Simulation summary

In2V3HfC2 (P3m1) by DFT-PBEsol → E_form -0.47 eV per atom
CaNb3O8 (Cm) by DFT-r2SCAN → E_form -2.99 eV per atom
AgAuSn (F-43m) by SevenNet-l3i5 (machine-learned potential) → E_form -0.09 eV per atom
PdTi6Sb (Pm-3) by RPA@r²SCAN → E_form -0.36 eV per atom